InAg2Ni (I4/mmm), keeping the AuAg2In lattice by DFT-PBEsol => DOS near EF (about ±0.2 eV) 0.515 states/eV per atom, maximum local spin moment 0.000 μB
CsZnI3 (Cmc21) by DFT-r2SCAN (remark: doubtful) => hole effective mass (harmonic mean over directions) 0.983 mₑ
B2NP (R3m) by PET-OMat-S (machine-learned potential) => mean atomic volume 9 Å³ per atom
Ta2CaSr2BaO9 (P-3m1) by DFT-r2SCAN => mass density 6.677 g/cm3, mean distance to the closest neighbouring atom 2.168 Å, a 5.865 Å, unit-cell edge length c 7.167 Å, average bond length from Ba to its 12 closest atoms 2.921 Å, average bond length from Sr to its 12 closest atoms 2.939 Å